First-principles data

## trigonal Al3CuRh (P-3m1, no. 164)
revPBE results
density of electronic states g(E) within roughly 0.2 eV on either side of the Fermi level: 0.266 states/eV per atom

## SnPbZrNbO6 (P4mm), at 5 GPa
revTPSS results
remark: doubtful
density of electronic states g(E) within roughly 0.2 eV on either side of the Fermi level: 0.163 states/eV per atom

## tetragonal In2CaSiGe (I4mm, no. 107)
DFT-PBEsol results
density of electronic states g(E) within roughly 0.2 eV on either side of the Fermi level: 0.417 states/eV per atom

## CeB3C3 (R3m)
DFT-r2SCAN results
remark: doubtful
density of electronic states g(E) within roughly 0.2 eV on either side of the Fermi level: 0.277 states/eV per atom
spin polarization ratio near the Fermi energy: 42.49 %
largest atomic spin magnetic moment: 0.595 Bohr magnetons

## monoclinic ordered Sn0.3Ge0.4Si0.3 (Cm, no. 8), -1% biaxial strain in the (001) plane
DFT (LDA) results
density of electronic states g(E) within roughly 0.2 eV on either side of the Fermi level: 0.057 states/eV per atom
strain energy: 2.164 meV per atom
average in-plane normal stress (+ tensile, − compressive): -1.375 GPa

## TiCrAlC (P-3m1), +1% biaxial strain in the (0001) plane
DFT-PBEsol results
density of electronic states g(E) within roughly 0.2 eV on either side of the Fermi level: 0.468 states/eV per atom

## tetragonal ZnPb2Se3 (I4/mmm, no. 139)
optB88-vdW results
remark: doubtful
density of electronic states g(E) within roughly 0.2 eV on either side of the Fermi level: 0.034 states/eV per atom

## hexagonal Cd3B2Pb3C2 (P-6m2, no. 187)
revPBE results
density of electronic states g(E) within roughly 0.2 eV on either side of the Fermi level: 0.405 states/eV per atom

## tetragonal TiCrCN (P4/mmm, no. 123)
PW91 results
remark: not the ground state
density of electronic states g(E) within roughly 0.2 eV on either side of the Fermi level: 0.586 states/eV per atom
mean Fermi velocity ⟨v_F⟩: 3.390 10⁵ m/s
spin polarization ratio near the Fermi energy: 46.20 %
largest atomic spin magnetic moment: 1.822 Bohr magnetons

## orthorhombic TeCrO6 (Amm2, no. 38), on the lattice of WCrO6
TPSS results
density of electronic states g(E) within roughly 0.2 eV on either side of the Fermi level: 0.173 states/eV per atom

## TaNb2W4Al (P4/mmm), +3.6% biaxial strain in the (110) plane
DFT-PBE results
density of electronic states g(E) within roughly 0.2 eV on either side of the Fermi level: 0.950 states/eV per atom
strain energy: 35.05 meV per atom
average in-plane normal stress (+ tensile, − compressive): 8.850 GPa

## monoclinic TiPdPt2Si4 (Pm, no. 6), on the lattice of Pt2PdNiSi4
revPBE results
density of electronic states g(E) within roughly 0.2 eV on either side of the Fermi level: 0.539 states/eV per atom

## trigonal In2BAs3 (P3m1, no. 156), -0.5% uniaxial strain along [0001]
DFT-PBEsol results
density of electronic states g(E) within roughly 0.2 eV on either side of the Fermi level: 0.066 states/eV per atom
strain energy: 0.273 meV per atom
axial stress under uniaxial loading (tensile positive): -0.662 GPa

## cubic RhTi (Pm-3m, no. 221), on the lattice of TiCo
DFT-PBE results
density of electronic states g(E) within roughly 0.2 eV on either side of the Fermi level: 1.270 states/eV per atom
mean Fermi velocity ⟨v_F⟩: 3.711 10⁵ m/s
c11: 262.7 GPa
c12: 361.6 GPa
c44: 99.70 GPa

## MoNbSe2Te2, two-dimensional structure, +3% biaxial strain in its plane
DFT-PBE results
density of electronic states g(E) within roughly 0.2 eV on either side of the Fermi level: 0.585 states/eV per atom
strain energy: 17.50 meV per atom
mean normal membrane stress (tension positive): 2.273 N/m

## cubic Ag7Li (Fm-3m, no. 225), on the lattice of LiPd7
DFT-PBEsol results
density of electronic states g(E) within roughly 0.2 eV on either side of the Fermi level: 0.276 states/eV per atom
polycrystalline shear modulus in the Voigt-Reuss-Hill approximation: 61.92 GPa
Young's modulus (Voigt–Reuss–Hill average): 169.2 GPa
c11: 250.6 GPa
c12: 191.1 GPa
c44: 100.7 GPa